Calculated properties

formula; symmetry; system; theory; remark; result
W4SSe7; P3m1; -; GFN1-xTB (tight binding); -; harmonic average of the effective mass of holes over crystal directions 0.883 m0
triclinic Si2As3PO14; P1; -1% biaxial strain in the (001) plane; RPBE; -; harmonic average of the effective mass of holes over crystal directions 2.492 m0
orthorhombic Al2AsPO8; P222; -1.6% biaxial strain in the (100) plane; optB88-vdW; doubtful; harmonic average of the effective mass of holes over crystal directions 4.445 m0
tetragonal Pb2SnHfO6; P4mm; -; PBE; -; "harmonic average of the effective mass of holes over crystal directions 0.717 m0; ΔE (vs. P4/mmm phase) -16.23 meV per atom"
Ge5Si; Imm2; +1.5% biaxial strain in the (001) plane, other dimensions held; LDA; -; "harmonic average of the effective mass of holes over crystal directions 0.066 m0; total energy per atom referenced to zero strain 5.242 meV per atom; mean in-plane stress σ_∥ (positive = tensile) 2.545 GPa"
rhombohedral LiYPCl; R3m; +0.75% biaxial strain in the (0001) plane; r²SCAN+rVV10; doubtful; harmonic average of the effective mass of holes over crystal directions 1.749 m0
orthorhombic ordered AlAs0.875P0.125; Pmm2; -; MS2; -; harmonic average of the effective mass of holes over crystal directions 0.294 m0
Sc5AlN6; R3; on the lattice of Ga5AlN6; r2SCAN; doubtful; harmonic average of the effective mass of holes over crystal directions 4.318 m0
cubic PbTaSbO6; F-43m; -; PBEsol; doubtful; harmonic average of the effective mass of holes over crystal directions 1.605 m0
trigonal ordered Mg0.5Zn0.5Se; P3m1; -; PBEsol; -; "harmonic average of the effective mass of holes over crystal directions 0.375 m0; modulus of rigidity (Hill average) 19.12 GPa; E_Hill 51.41 GPa; single-crystal elastic constant C11 82.56 GPa; single-crystal elastic constant C12 43.16 GPa"
rhombohedral Zr3Sn3N8; R-3m; -; PBEsol; doubtful; harmonic average of the effective mass of holes over crystal directions 0.966 m0
tetragonal BaCaHf2O6; P4/mmm; on the lattice of BaCaTi2O6; AM05; doubtful; harmonic average of the effective mass of holes over crystal directions 1.167 m0